Within mTASK, ordered Sn0.5Ge0.5S0.5Te0.5 [R3m, no. 160] is found to have an electron effective mass of 0.13 mₑ.
Within mBJ, InGa5As6 [R3] is found to have an electron effective mass of 0.09 mₑ.
Within DFT (LDA), Li2BeSiTe4 [I-4, no. 82] is found to have an electron effective mass of 0.59 mₑ.
Within DFT-PBEsol, ordered Rb0.5Na0.5GeH3 [Pm, no. 6] is found to have an electron effective mass of 0.43 mₑ.
Within r2SCAN+D3(BJ)+SOC, AgAlSTe [Cc, no. 9] is found to have an electron effective mass of 0.18 mₑ.
Within DFT (r2SCAN), CsLi2BiBr6 [R-3] is found to have an electron effective mass of 0.87 mₑ.
RbMgTlF4 [I4mm] was studied in DFT-PBEsol, where its electron effective mass equals 0.63 mₑ.
Within r2SCAN+D3(BJ)-ATM, ordered MgS0.2Se0.2Te0.6 [R3m, no. 160] is found to have an electron effective mass of 0.25 mₑ.